Computed values

1. C₁₀H₇BF₂N₂O₂ (No. 2): r²SCAN+rVV10 mean Bader atomic volume of carbon 9.8 Å3, mean Bader atomic volume of hydrogen 6.0 Å3, mean Bader atomic volume of boron 1.1 Å3, mean Bader atomic volume of oxygen 14.4 Å3, mean Bader atomic volume of nitrogen 13.9 Å3, mean Bader atomic volume of fluorine 16.6 Å3